r2SCAN+rVV10 run on BeTe(110) on SiO2(100) (P41212) finished: shortest interfacial contact distance = 1.44 Å
r2SCAN+rVV10 with HSE06 band edges run on I4/mmm NbPd3(001) on I41/amd Mg2NF(001) (remark: this method failed a lab check: a barrier's change between two metals on one substrate) finished: Schottky barrier to the conduction band = 0.98 eV, Schottky barrier to the valence band = 2.69 eV
r2SCAN with HSE06 band edges run on Ag3Sn/GaN(000-1) Schottky junction (remark: this method failed its lab check) finished: Schottky barrier to the conduction band = 1.74 eV, Schottky barrier to the valence band = 1.41 eV
r2SCAN+rVV10 with HSE06 band edges run on RuAl(110) on LaAlO3(10−10) (rhombohedral perovskite structure) finished: Schottky barrier to the conduction band = 1.99 eV
r2SCAN with hybrid band edges run on amorphous Ti0.6Ga0.4O1.8 on InSb (remark: a learned potential made the glass; this method failed its lab check) finished: conduction-band offset ΔEc (barrier for electrons) = 1.999 eV, valence-band offset ΔEv (barrier for holes) = 3.141 eV
r2SCAN+rVV10 with HSE06 band edges run on C2/m SrBi2O4(100) on P63/mmc LiO(11-20) finished: valence band offset Ev(SrBi2O4) − Ev(LiO) = 0.31 eV, conduction band offset Ec(SrBi2O4) − Ec(LiO) = -0.51 eV
r2SCAN+rVV10 run on TiSe(10-10) on MgO(100) finished: shortest interfacial contact distance = 2.96 Å, interfacial dipole = -0.08 eV
r2SCAN+rVV10 run on MgGeP2(110) on CdTe(100) finished: work of separation (WoS) = 0.46 J m-2, shortest interfacial contact distance = 2.52 Å, interfacial dipole = 0.15 eV
r2SCAN+rVV10 with HSE06 band edges run on Zn(0001) on SiC(11−20) (4H structure) finished: Schottky barrier to the conduction band = 1.44 eV
r²SCAN run on InNi deposited on a-ZrO2 (remark: a learned potential made the glass; this method failed a lab check: effective work function on HfO₂) finished: effective workfunction Φ_eff = 4.096 eV
r2SCAN with HSE06 band edges run on Fe on In2AsP(110) (remark: this method failed a lab check: a barrier's change between two contacts on one III–V crystal; this method failed a lab check: a barrier's change between two nitrides or other such compounds on Si or Ge) finished: Schottky barrier to the conduction band = -0.12 eV, Schottky barrier to the valence band = 0.88 eV
r2SCAN+rVV10 with HSE06 band edges run on GaS on antimonene (remark: this method failed a lab check: barrier for holes) finished: valence band offset Ev(antimonene) − Ev(GaS) = 1.971 eV